{"formula": "SnGeSi4O12", "sg": "C222", "xc": "DFT-r2SCAN", "remark": "doubtful: the cell and its end members may not have kept one structure", "alloy formation enthalpy from the C222 parent compounds GeSi2O6 and SnSi2O6 [meV/atom]": 4.455}
{"formula": "Cl1 Hf1 N1", "sg": "R-3m", "case": "neutral vacancy on the Hf sublattice, calculated in a cell of 24 atoms", "xc": "DFT (LDA)", "cell spin magnetic moment [μ_B]": 2, "maximum local spin moment [μ_B]": 0.388}